Simulation summary

formula  space group  theory  remark  ω_max(Γ) [1/cm]
L12 Ni3Fe  Pm-3m  r2SCAN  without LO-TO splitting  292